Computed values

## monoclinic HfO$_{2}$, under uniaxial strain of -1.2% in the [100] direction
PET-MAD-S 1.6 (machine-learned potential) results
E$_{strain}$: 1.235 meV atom⁻¹
uniaxial stress σ (positive in tension): -2.783 GPa

## monoclinic BaSiP$_{2}$O$_{8}$ (C2/m, monoclinic), under uniaxial strain of -2% in the [010] direction
r²SCAN results
E$_{strain}$: 4.116 meV atom⁻¹
uniaxial stress σ (positive in tension): -5.264 GPa